First-principles data

crystal; space group; case; measured; theory; remark; result
Co2SbAsS2; No. 4; (001) plane strained biaxially by +1.6%; -; DFT (PBE); -; "hole conductivity effective mass (directional harmonic mean) 0.549 m_0; strain energy 7.074 meV atom⁻¹; average in-plane stress (tensile positive) 4.500 GPa"
ordered Ba0.5Sr0.5TiO3; No. 123; -; -; DFT-LDA; doubtful; hole conductivity effective mass (directional harmonic mean) 1.160 m_0
ordered InGa0.5Al0.5O3; No. 8; -; -; DFT (PBEsol); doubtful: the differences between the cells may be largely numerical noise or rounding; electron effective mass 0.25 m_0
MoTiTe4; No. 187; -; -; rev-vdW-DF2; -; "density 6.945 g cm⁻³; ⟨d_NN⟩ 2.756 Å; cell parameter a 3.623 Å; c-axis lattice parameter 13.76 Å; ⟨d_NN⟩ (Ti site, 6-fold coordination) 2.765 Å"
NbMo3S8; Imm2; -2.4% uniaxial strain along [100]; -; PBE+D3(BJ); -; atomic volume 17.2 Å³ per atom
PdFe; No. 166; pressure: 3 GPa; PdFe (P4/mmm) at ambient pressure: ordered moment 2.9 μB (for Fe, neutron diffraction); DFT (PBEsol); -; "N(E) within ~0.2 eV of E_F 0.819 states/eV per atom; average Fermi velocity 3.978 10⁵ m/s; spin polarisation of the electronic states near the Fermi level -65.42 %; maximum local spin moment 2.821 μ_B"
AlFeLa2O6; No. 225; -; -; DFT-LDA; -; atomic volume 10.5 Å³ per atom
ordered Al0.125In0.125Ga0.75Sb; No. 216; (110) plane strained biaxially by +3%; -; LAK; doubtful: so small a gap may close between the k-points; calculated VBM–CBM gap 0.07 eV
Hg; No. 191; uniaxial [0001] strain of +0.8%; -; WC; doubtful; N(E) within ~0.2 eV of E_F 0.186 states/eV per atom
ordered Ba0.5Sr0.5Hf0.5Ti0.5O3; No. 216; (110) plane strained biaxially by +3.6%; -; DFT (PBEsol); -; calculated VBM–CBM gap 2.26 eV
ordered Mg0.5Zn0.5Se; No. 186; (0001) plane strained biaxially by +2.4%; -; PET-MAD-S 1.6 (machine-learned potential); -; "strain energy 8.523 meV atom⁻¹; average in-plane stress (tensile positive) 2.245 GPa"
ZnK4PAs; No. 160; -; -; PET-OMAD-S (machine-learned potential); -; bulk modulus 17 GPa
HfSi2N4; R3m; -; -; HSE06@PBE; -; calculated VBM–CBM gap 3.68 eV
ordered AlSe0.75S0.25; No. 156; -; -; HSE06@PBE; -; calculated VBM–CBM gap 1.95 eV
VPtS4; P2/m; -; -; PBE+D3(BJ); -; formation energy per atom -0.61 eV atom⁻¹
AlRuNb4C2; No. 164; sheared by +4.5% between the [0001] and [11-20] axes; -; DFT (PBEsol); -; N(E) within ~0.4 eV of E_F 0.484 states/eV per atom